DFT results

* KMgAlSb2 (space group I-4m2): HSEsol E_f -0.48 eV per atom
* Ba2CuSbO6 (space group P4/mmm): DFT-r2SCAN E_f -1.99 eV per atom
* RbTiMo2O8 (space group P-3m1): DFT-r2SCAN E_f -2.43 eV per atom
* CsBiS2 (space group R-3m): DFT-r2SCAN E_f -0.90 eV per atom
* V3Re3RuSi (space group R-3m), treated as non-magnetic: DFT-r2SCAN E_f -0.43 eV per atom
* zinc-blende NaCl: DFT-PBE E_f -1.78 eV per atom [experimental value: NaCl (phase not stated): formation enthalpy = -411.2 kJ/mol (standard enthalpy)]
* Li2Er2Cr4O15 (space group P1): r2SCAN+U E_f -2.28 eV per atom
* MnVO4 (space group Pnc2): DFT-r2SCAN E_f -2.31 eV per atom
* Sr3EuN2Cl2 (space group Cm): DFT-r2SCAN E_f -1.70 eV per atom
* KCd2 (space group P6/mmm): DFT-r2SCAN E_f -0.04 eV per atom
* hexagonal InGaO3 (space group P63/mmc): DFT-r2SCAN E_f -1.97 eV per atom
* Cs2CdGeS4 (space group C2): DFT-PBE E_f -0.89 eV per atom
* LiY2F7 (space group P4/mbm): DFT-PBE E_f -3.86 eV per atom
* GdYb4O5 (space group I4/m): DFT-r2SCAN E_f -3.14 eV per atom
* CsC8P (space group C2/m): r2SCAN+rVV10 E_f -0.03 eV per atom
* PbCO3 (space group P212121): DFT-r2SCAN E_f -1.45 eV per atom [experimental value: PbCO3 (orthorhombic, Pnma): formation enthalpy = -699.6 kJ/mol (298 K)]
* Ni3Be5Si (space group P3m1): DFT-PBE E_f -0.33 eV per atom
* Cr3Se4 (space group C2/m): DFT-PBE E_f -0.50 eV per atom
* LiCr2F6 (space group P42/mmc): r2SCAN+U E_f -2.91 eV per atom
* KNa5O3 (space group P3m1): DFT-PBE E_f -1.14 eV per atom
* CaPt(CN)2 (space group Imma): DFT-PBE E_f -0.38 eV per atom
* YSc6NI12 (space group R-3): r2SCAN+rVV10 E_f -1.40 eV per atom
* Mn2TlSbTe (space group I41md): DFT-r2SCAN E_f -0.34 eV per atom
* BaBiNiRuO6 (space group R3): DFT-r2SCAN E_f -1.62 eV per atom
* Mo2(NH3)3Cl6 (space group Cm): r2SCAN+rVV10 E_f -0.82 eV per atom
* Li3SbS4 (space group Pmn21): DFT-PBEsol E_f -0.85 eV per atom
* LaAuO2 (space group Pbcm): DFT-r2SCAN E_f -2.30 eV per atom
* LuOTe (space group I4/mmm): DFT-PBE E_f -2.26 eV per atom
* KCaF3 (space group P4/mmm): DFT-r2SCAN E_f -3.58 eV per atom
* CeMn2Si2 (space group I4/mmm): DFT-PBE E_f -0.57 eV per atom
* KTl2NbTe4 (space group I-42m): r2SCAN+rVV10 E_f -0.57 eV per atom
* KV8O20 (space group Pmm2): r2SCAN+U E_f -2.32 eV per atom